Task: estimate the WC result for La3GaAl4O12 (space group Cm) (remark: doubtful: it includes the strain energy of another functional's geometry).
Answer: heat of formation -3.15 eV/atom

Q: What does r²SCAN+SOC give for a tetragonal ScZr₄N₅(110) slab (space group I4/m) (5.1 Å slab) (remark: doubtful: it includes the strain energy of another functional's geometry)?
A: The surface energy per unit area is 2.31 J/m².

Task: estimate the HSE result for Ge substituting for Ta in B-Ta2O5 (space group C2/c) (1 in 8).
Answer: theoretical widest band gap in the vicinity of the Fermi level 2.429 eV, theoretical HOMO-LUMO gap 2.217 eV, cell spin magnetic moment 1 μ_B and maximum atom-resolved spin moment 0.814 μ_B
Experimentally, undoped Ta2O5 (phase not stated) has a band gap of 4.0 eV (approximate).

Q: What does N12 give for chalcopyrite CdSiAs₂?
A: The theoretical widest band gap in the vicinity of the Fermi level is 0.535 eV and the theoretical HOMO-LUMO gap is 0.535 eV.
In experiments on CdSiAs2 (I-42d), the band gap is 1.52 eV (chalcopyrite, 300 K, direct, undoped).

Q: What does PBE0 give for triclinic HfZrPdS₆ (space group P1) (remark: doubtful: it includes the strain energy of another functional's geometry)?
A: The mixing enthalpy with respect to P1̄ Zr₂PdS₆ and P1̄ Hf₂PdS₆ is -1.173 meV atom⁻¹.

Task: estimate the HISS+SOC result for a 2D sheet of rhombohedral Ca₂HgI₄ (space group R3̄m) (1 ML) (remark: doubtful: the result may have an error that comes from the set-up or the analysis).
Answer: electron effective mass m* 0.50 m₀

Q: What does SevenNet-0+D3(BJ) (machine-learned potential) give for a neutral bromine vacancy defect in rhombohedral Cu₂TeBr₆ (space group R3̄) (36-atom cell, chemical potentials of the pure elements)?
A: The energy of formation is 1.47 eV.

Task: estimate the r²SCAN result for Ca3MgO4 (space group P4/mmm).
Answer: unit-cell edge length a 3.332 angstrom and lattice constant c 9.309 angstrom

Task: estimate the GGA-PBEsol result for a neutral Si vacancy in Sn2GeSiO8 (space group P2/m) (48-atom cell) (remark: doubtful: the moment doesn't fit the electron count, so bands are partly filled on this k-mesh).
Answer: cell spin magnetic moment 3.889 μ_B and maximum atom-resolved spin moment 0.471 μ_B

Q: What does GGA-PBEsol give for a neutral phosphorus vacancy defect (site 2 of 2) in monoclinic In₂PAs (space group Cc) (32-atom supercell) (remark: doubtful)?
A: The theoretical widest band gap in the vicinity of the Fermi level is 0.281 eV.

Q: What does SevenNet-0 (machine-learned potential) give for a hexagonal HfPdAs(101̄0) slab (space group P6̄2m) (23.0 Å slab)?
A: The surface energy per unit area is 1.03 J/m².

Task: estimate the r²SCAN result for sulfur incorporated on the chlorine sublattice (site 2 of 2) in rhombohedral RbCl (space group R3m) (1 of 14 replaced).
Answer: cell spin magnetic moment 1 μ_B

Task: estimate the rev-vdW-DF2 result for Au substituting for Nb (11-fold site) in Nb5Si3 (space group Fmmm) (1 in 20).
Answer: electronic density of states near the Fermi level (within about 0.4 eV) 0.436 states/eV per atom

Q: What does r²SCAN give for monoclinic CdZn₅O₆ (space group Cm)?
A: The hole effective mass (harmonic mean over directions) is 0.496 m₀.

Q: What does HSE give for a neutral gallium vacancy defect (12-fold site) in tetragonal ErCoGa₅ (space group P4/mmm) (28-atom cell, chemical potentials of the pure elements) (remark: doubtful: it includes the strain energy of another functional's geometry)?
A: The energy of formation is -4.12 eV.

Q: What does GGA-PBEsol give for ZrTi3Ta2Ge4 (space group Amm2)?
A: The V/N is 16.3 Å^3/atom.

Q: What does r²SCAN give for the (010) surface of ScHf2NiCu2Al3 (space group Amm2) (5.6 Å film)?
A: The electronic density of states near the Fermi level (within about 0.2 eV) is 0.853 states/eV per atom.

Q: What does GGA-PBEsol give for a trigonal MgCd₃STe₃(112̄0) slab (space group P3m1) (11.1 Å slab)?
A: The ionization energy is 5.36 eV.

Task: estimate the HSE06+D3(BJ) result for a neutral Sb-on-Te antisite in Sb4Te2S (space group R-3m) (28-atom cell).
Answer: theoretical HOMO-LUMO gap 0.000 eV

Q: What does GGA-PBEsol give for Cs2PbSbH (space group P21/m)?
A: The compression modulus is 14 GPa.

Q: What does SevenNet-l3i5 (machine-learned potential) give for MgZn4SeS4 (space group Cm)?
A: The V/N is 21.5 Å^3/atom.

Q: What does GGA-PBEsol give for niobium incorporated on the cadmium sublattice in orthorhombic Cu₂CdSiSe₄ (space group Pmn2₁) (1 of 4 replaced)?
A: The theoretical widest band gap in the vicinity of the Fermi level is 0.421 eV and the theoretical HOMO-LUMO gap is 0.000 eV.

Q: What does HSE give for a tetragonal Al₂CO(110) slab (space group I4̄2d) (4.7 Å slab)?
A: The ionization energy is 5.28 eV.

Q: What does GGA-PBEsol give for Pt substituting for Ir in IrSn (space group P-3m1) (1 in 18)?
A: The electronic density of states near the Fermi level (within about 0.4 eV) is 0.429 states/eV per atom.

Task: estimate the HSE result for a (110) film of CV2 (about 7 Å thick, with Mo for the outermost V).
Answer: electronic density of states near the Fermi level (within about 0.2 eV) 0.675 states/eV per atom

Q: What does r²SCAN give for UCoAl (space group P-62m) (remark: doubtful)?
A: The electronic density of states near the Fermi level (within about 0.2 eV) is 0.802 states/eV per atom, the spin polarisation in the vicinity of the Fermi level is 16.59 % and the maximum atom-resolved spin moment is 1.630 μ_B.

Q: What does HSE12s give for a monoclinic Ca₂Ir₂InSn₃(010) slab (space group Cm) (10.8 Å slab)?
A: The theoretical bandgap energy is 0.00 eV.

Task: estimate the HSE12 result for orthorhombic HfWPd₂Si₂ (space group Pmn2₁).
Answer: electronic density of states near the Fermi level (within about 0.4 eV) 0.299 states/eV per atom

Q: What does WC give for cubic Ti₆Ga₂Se (space group Fm3̄m) (remark: doubtful: it includes the strain energy of another functional's geometry)?
A: The heat of formation is -0.32 eV/atom.

Task: estimate the GGA-PBEsol result for a (001) slab of HfSi (about 8 Å thick, with tantalum in place of the outermost hafnium).
Answer: mean distance to the closest neighbouring atom 2.515 angstrom, separation of the outermost nuclei along the surface normal 6.698 angstrom and minimum distance d_min from a substitution site to any atom in the rest of the slab 2.479 angstrom

Task: estimate the r²SCAN+D3(BJ) result for a neutral Zr interstitial in Hf4ZrS10 (space group P-3m1) (60-atom cell, from the pure elements).
Answer: energy of formation -1.55 eV

Task: estimate the HSE result for a (100) slab of SrAl₂Te₄ (approximately 12 Å thick, indexed in the unit cell of the ordered structure).
Answer: theoretical lowest direct bandgap 2.463 eV